Simulation summary

a Pca2_1 HfO2 (100) slab in vacuum (6 cation layers) (polar along c, each face carrying 1 HCl per 25 Å² surface cell) was studied in one-shot HSE06 on r2SCAN+rVV10 orbitals and geometries (remark: not checked against measurements; the bare film is only metastable), where its energy change from the bare film (per HCl taken up, negative if favorable) equals -1.358 eV.
Within r2SCAN on r2SCAN+rVV10 geometries, a freestanding (100)-oriented cubic Fm-3m ZrO2 thin film with a thickness of 6 cation layers (26 Å² surface cell, 1 H2O added to each of the top and bottom faces) (remark: the same calculation in r2SCAN+rVV10 missed its lab check; the film left that phase as it relaxed, and what it became depends on the search; the bare film was held to its symmetry) is found to have an energy change from the bare film (per H2O taken up, negative if favorable) of -3.903 eV.